compound & space group & case & method & remark & result \\
\hline
magnesium lanthanum silicide (MgLaSi$_{2}$) & I4$_{1}$/amd & (110) facet, thickness t = 7.6 Å & r2SCAN & - & mean distance to the nearest neighbour 2.616 Å; distance between the film's outermost nuclei 6.083 Å; shortest distance between two atoms 2.279 Å \\
nickel indium tin antimonide (Ni$_{6}$In$_{2}$SnSb) & P$\bar{6}$m2 & (11$\bar{2}$0) facet, thickness t = 8.3 Å & r2SCAN & - & mean distance to the nearest neighbour 2.477 Å; distance between the film's outermost nuclei 6.729 Å; shortest distance between two atoms 2.389 Å \\
NbV2 & P63/mmc & (10-10) surface, 4.4 Å film & r2SCAN & - & mean distance to the nearest neighbour 2.553 Å; distance between the film's outermost nuclei 2.757 Å; shortest distance between two atoms 2.421 Å \\
CaNiSi2 & P63/mmc & (11-20) surface, 3.8 Å film & r2SCAN & - & mean distance to the nearest neighbour 2.475 Å; distance between the film's outermost nuclei 1.993 Å; shortest distance between two atoms 2.270 Å \\
Mg-Ga-Al compound Mg$_{2}$Ga$_{2}$Al$_{3}$ & C2/m & (100) facet, thickness t = 4.7 Å & r2SCAN & - & mean distance to the nearest neighbour 2.734 Å; distance between the film's outermost nuclei 3.192 Å; shortest distance between two atoms 2.641 Å \\
La2AuGe & - & (110) film, about 10 Å thick (on the ordered crystal's own axes), with Y for the outermost La & PBEsol & - & mean distance to the nearest neighbour 2.997 Å; height between the outermost atoms 7.616 Å; distance from a replaced site to the nearest atom of the rest of the film 2.852 Å \\
CdO & Fm-3m & (001) surface, 21.2 Å film & r2SCAN & - & mean distance to the nearest neighbour 2.359 Å; distance between the film's outermost nuclei 18.93 Å; shortest distance between two atoms 2.350 Å \\
hafnium titanium nitride (HfTiN$_{2}$) & C2/m & (100) facet, thickness t = 4.6 Å & r2SCAN & - & mean distance to the nearest neighbour 2.028 Å; distance between the film's outermost nuclei 3.360 Å; shortest distance between two atoms 1.939 Å \\
Pb2SnSSe2 & Imm2 & (100) surface, 6.3 Å film & HSE06 & - & mean distance to the nearest neighbour 2.759 Å; distance between the film's outermost nuclei 4.293 Å; shortest distance between two atoms 2.552 Å \\
yttrium manganese germanide (YMnGe) & P4/nmm & (100) facet, thickness t = 11.8 Å & PBEsol & - & mean distance to the nearest neighbour 2.575 Å; distance between the film's outermost nuclei 9.931 Å; shortest distance between two atoms 2.390 Å \\
Ba-Bi compound Ba$_{2}$Bi & I4/mmm & (100) facet, thickness t = 7.8 Å & r2SCAN & - & mean distance to the nearest neighbour 3.585 Å; distance between the film's outermost nuclei 6.800 Å; shortest distance between two atoms 3.398 Å \\
Ca-Zn compound Ca$_{2}$Zn$_{3}$ & Immm & (100) facet, thickness t = 8.8 Å & r2SCAN & - & mean distance to the nearest neighbour 2.774 Å; distance between the film's outermost nuclei 6.958 Å; shortest distance between two atoms 2.463 Å \\
Pt-Sn compound Pt$_{3}$Sn & P6$_{3}$/mmc & (0001) facet, thickness t = 9.2 Å & r2SCAN & - & mean distance to the nearest neighbour 2.807 Å; distance between the film's outermost nuclei 7.124 Å; shortest distance between two atoms 2.799 Å \\
Mn-Pd-Ga compound MnPd$_{2}$Ga & - & slab cut parallel to the (100) plane, approximately 8 Å in thickness, {110}-oriented in the parent tetragonal frame, cadmium in place of the outermost gallium & PBEsol & - & mean distance to the nearest neighbour 2.634 Å; height between the outermost atoms 6.567 Å; distance from a replaced site to the nearest atom of the rest of the film 2.768 Å \\
barium silver vanadium telluride (BaAgVTe$_{3}$) & P2$_{1}$/m & (010) facet, thickness t = 8.5 Å & r2SCAN & - & mean distance to the nearest neighbour 2.791 Å; distance between the film's outermost nuclei 7.545 Å; shortest distance between two atoms 2.551 Å \\
La-Pt-Al compound La$_{2}$PtAl & R3m & (11$\bar{2}$0) facet, thickness t = 11.3 Å & r2SCAN & - & mean distance to the nearest neighbour 2.796 Å; distance between the film's outermost nuclei 9.537 Å; shortest distance between two atoms 2.529 Å \\
Pb6STe5 & P-3m1 & (10-10) surface, 7.8 Å film & HSE06 & - & mean distance to the nearest neighbour 2.973 Å; distance between the film's outermost nuclei 7.170 Å; shortest distance between two atoms 2.743 Å \\
strontium molybdenum fluoride (SrMoF$_{6}$) & Fm$\bar{3}$m & (001) facet, thickness t = 13.0 Å & r2SCAN & - & mean distance to the nearest neighbour 2.000 Å; distance between the film's outermost nuclei 12.59 Å; shortest distance between two atoms 1.865 Å \\
Ba$_{4}$PBiO & I4mm & (100) facet, thickness t = 5.1 Å & r2SCAN & - & mean distance to the nearest neighbour 2.819 Å; distance between the film's outermost nuclei 4.849 Å; shortest distance between two atoms 2.488 Å \\
vanadium iron antimonide (VFeSb) & P6$_{3}$/mmc & (11$\bar{2}$0) facet, thickness t = 8.7 Å & r2SCAN & doubtful & mean distance to the nearest neighbour 2.598 Å; distance between the film's outermost nuclei 7.578 Å; shortest distance between two atoms 2.518 Å \\
MgInBi & F-43m & (110) surface, 9.9 Å film & r2SCAN & - & mean distance to the nearest neighbour 2.982 Å; distance between the film's outermost nuclei 7.473 Å; shortest distance between two atoms 2.891 Å \\
ScCuSSe & C2/m & (001) facet, thickness t = 11.7 Å & HSE06 & - & mean distance to the nearest neighbour 2.423 Å; distance between the film's outermost nuclei 9.662 Å; shortest distance between two atoms 2.356 Å \\
ZrSSe & P2/m & sheet, 1 layer & HSE06+D3 & - & mean distance to the nearest neighbour 2.600 Å; height between the outermost atoms 3.213 Å; lattice constant a 3.724 Å; lattice constant b 6.440 Å \\
SrLaO4 & Cm & (010) surface, 8.1 Å film & r2SCAN & - & mean distance to the nearest neighbour 1.976 Å; distance between the film's outermost nuclei 6.211 Å; shortest distance between two atoms 1.345 Å \\